Computed values

RPBE//r2SCAN+rVV10 run on bare Si(100) slab with p(2×2) buckled dimer rows, etch step (*Si)2(*SiI)SiI → (*Si)2SiI2 + *Si (I moving from its neighbour; once the site has reacted with 1 I2), 1.18 nm^2 surface supercell (remark: not checked against measurements; other bonds change too) finished: reaction energy (to the product, at the best site found) = 2.52 eV
r2SCAN+rVV10//rev-vdW-DF2 run on reaction Ni(EtCp)* → Ni(cyclo[C(CHCH3)CHCHCHCH])* + H* on Ni(111) (remark: this method puts whole depositions too far uphill) finished: energy of reaction with all species adsorbed separately = 0.04 eV
optB88-vdW//rev-vdW-DF2 run on rearrangement of Ti(NH)Br2* into Ti(HBr)NBr* on the N/Ti termination of TiN(100) (remark: this method puts whole depositions too far uphill) finished: energy of reaction with all species adsorbed separately = 2.80 eV
RPBE//rev-vdW-DF2 run on the reaction Ru(cyclo[CCHCHCHCHCH])(chd)* → Ru(chd)* + cyclo[CCHCHCHCHCH]* on Ru/Si-terminated CsCl-type RuSi(110), chd: 1,3-cyclohexadiene (remark: this method puts whole depositions too far uphill) finished: energy of reaction with all species adsorbed separately = -0.03 eV
r2SCAN+rVV10//rev-vdW-DF2 run on surface dissociation step CH3CH(CH3)NC(CH3)NC(CH3)CH3* + * → CH3CH(CH3)NC(CH3)NC(CH2)CH3* + H* on Co/Si-terminated CoSi(100) (remark: not checked against measurements; the slab's lower magnetic state isn't used) finished: energy of reaction with all species adsorbed separately = -0.38 eV
HSE06-D3(BJ)//r2SCAN+rVV10 run on hydrogen-terminated Ge(111) surface, reaction SiHSiH3(g) + H* → SiH2(SiH3)* (insertion in a surface bond) at a surface Ge atom, periodic surface cell, 1.25 nm² (remark: not checked against measurements; a structure isn't fully relaxed) finished: reaction energy from separated reactants to product = -3.29 eV
r2SCAN+rVV10 run on F-covered Nb(110) (7.3 F atoms per nm² on the terrace), etch step *NbOF2 + *F → NbOF3(g) (the Nb is an adatom, and takes F from the terrace), 1.23 nm^2 surface supercell (remark: not checked against measurements) finished: reaction energy including product desorption = 3.33 eV, surface reaction energy before product desorption = 0.15 eV, E_des(product) = 3.19 eV, ΔEr to the lowest-energy adsorbed product found = -0.20 eV, ΔE_des of the volatile product from its most stable adsorbed configuration located = 3.54 eV
rev-vdW-DF2//r2SCAN+rVV10 run on hydroxylated monoclinic HfO2(-111) with 2.3 terminal and 2.3 bridging OH/nm², reaction O-H* + O-MoO2Cl* → (O)2MoO2* + HCl (later ligand exchange; following O-H* + MoO2Cl2 → O-MoO2Cl* + HCl; the grafted Mo is bonded to two O of the surface), periodic surface cell, 1.31 nm² (remark: not checked against measurements) finished: ΔE_rxn (separated products) = 1.70 eV, overall reaction energy to separated products, best site found = 1.49 eV, ΔE_rxn (adsorbed products, before desorption) = 2.70 eV